With DFT (PBEsol), we obtain for HgInGaS4 (Aem2) an enthalpy of formation of -0.50 eV atom⁻¹. With DFT (PBE), we obtain for GeNbO4 (R-3m) an enthalpy of formation of -1.78 eV atom⁻¹. Calculations on AlI3O9 (P63) with WC (remark: doubtful: it includes the strain energy of another functional's geometry) yield an enthalpy of formation of -0.77 eV atom⁻¹. Calculations on PdTiGe (P4/nmm) with SCAN yield an enthalpy of formation of -0.52 eV atom⁻¹. Calculations on Zn6SSe5 (Cm) with DFT (r2SCAN) yield an enthalpy of formation of -0.86 eV atom⁻¹. With DFT (PBEsol), we obtain for Sn4SeSTe2 (P2/m) an enthalpy of formation of -0.36 eV atom⁻¹. Calculations on AlB3N4 (Imm2) with DFT-LDA yield an enthalpy of formation of -1.30 eV atom⁻¹. Calculations on an isolated sheet of SnTiSe3Te with PET-OMat-S (machine-learned potential) yield an enthalpy of formation of -0.61 eV atom⁻¹.